Calculated properties

When a sheet of ordered In₀.₅Ga₀.₅O (space group #156) (thickness of 3 layers) is calculated with LDA, the density of states within about 0.2 eV of the Fermi level is 0.125 states/eV per atom.

When the (001) surface of Zr2TaC2N (space group I4/mmm) (13.7 Å film) is calculated with PBEsol, the density of states within about 0.2 eV of the Fermi level is 0.341 states/eV per atom.

When the (100) surface of Nb3B2 (space group P4/mbm) (12.4 Å film) is calculated with PBEsol, the density of states within about 0.2 eV of the Fermi level is 0.520 states/eV per atom.

We ran PBE on the (100) surface plane of monoclinic CoGe (t_film = 17.1 Å) and found that its density of states within about 0.2 eV of the Fermi level is 0.668 states/eV per atom.

When the (311) surface of Al (space group Fm-3m) (6.1 Å film) is calculated with r²SCAN+D3(BJ), the density of states within about 0.2 eV of the Fermi level is 0.345 states/eV per atom.

When the (101) surface plane of Ga₄Ti₂Y (space group #139) (t_film = 8.3 Å) is calculated with LDA, the density of states within about 0.2 eV of the Fermi level is 0.781 states/eV per atom.

When ordered MoAs₀.₅P₀.₅ (space group #31) is calculated with r²SCAN, the density of states within about 0.2 eV of the Fermi level is 0.505 states/eV per atom.

We ran PBEsol on the (110) surface plane of AlCo₂Ta (space group #123) (t_film = 3.9 Å) and found that its density of states within about 0.2 eV of the Fermi level is 1.015 states/eV per atom.

We ran LDA on the (100) surface plane of B₄Co₂Mo (space group #71) (t_film = 6.0 Å) and found that its density of states within about 0.2 eV of the Fermi level is 0.479 states/eV per atom.

When the (110) surface plane of ordered Cs₀.₂₅Rb₀.₇₅ (space group #225) (t_film = 12.0 Å) is calculated with r²SCAN, the density of states within about 0.2 eV of the Fermi level is 0.895 states/eV per atom.

When ordered RuP₀.₅As₀.₅ (space group #31) is calculated with PW91, the density of states within about 0.2 eV of the Fermi level is 0.583 states/eV per atom.

When NiTe₂Zn (space group #164) is calculated with PBEsol, the density of states within about 0.2 eV of the Fermi level is 0.579 states/eV per atom and the mean Fermi velocity is 6.143 10⁵ m/s.

When the (010) surface plane of MoTi (space group #65) (t_film = 21.0 Å) is calculated with PBE, the density of states within about 0.2 eV of the Fermi level is 1.224 states/eV per atom.

When MnP-type PdSi (space group #62) is calculated with PBEsol, the density of states within about 0.2 eV of the Fermi level is 0.233 states/eV per atom.

When body-centered cubic K is calculated with PBEsol, the density of states within about 0.2 eV of the Fermi level is 0.727 states/eV per atom and the mean Fermi velocity is 8.380 10⁵ m/s.

We ran PBE on O₄TiV (space group #65) and found that its density of states within about 0.2 eV of the Fermi level is 0.487 states/eV per atom, its spin polarisation near the Fermi level is 99.64 % and its largest spin moment on one atom is 0.953 μB.

We ran optB86b-vdW on the (112̄0) surface plane of delta-NW (space group #187) (t_film = 10.0 Å) and found that its density of states within about 0.2 eV of the Fermi level is 0.451 states/eV per atom.

When the (100) surface plane of ordered NiGe₀.₅Si₀.₅ (space group #31) (t_film = 5.0 Å) is calculated with PBE, the density of states within about 0.2 eV of the Fermi level is 0.500 states/eV per atom.

When the (001) surface plane of rock-salt HfN (t_film = 4.5 Å) is calculated with r²SCAN, the density of states within about 0.2 eV of the Fermi level is 0.453 states/eV per atom.

We ran LDA on rock-salt NZr (space group #225) and found that its density of states within about 0.2 eV of the Fermi level is 0.319 states/eV per atom and its mean Fermi velocity is 10.59 10⁵ m/s.

When the (100) surface plane of Fe₃Mn₂ (space group #12) (t_film = 10.4 Å) is calculated with revPBE (remark: doubtful), the density of states within about 0.2 eV of the Fermi level is 1.607 states/eV per atom.

We ran PBE on the (001) surface of WMo (space group Pmmm) (4.4 Å film) and found that its density of states within about 0.2 eV of the Fermi level is 0.978 states/eV per atom.

We ran PBEsol on the (010) surface plane of alpha-Ga (t_film = 19.1 Å) and found that its density of states within about 0.2 eV of the Fermi level is 0.433 states/eV per atom.

When the (101̄0) surface plane of BiPd (space group #194) (t_film = 11.1 Å) is calculated with PBEsol (remark: doubtful), the density of states within about 0.2 eV of the Fermi level is 0.651 states/eV per atom.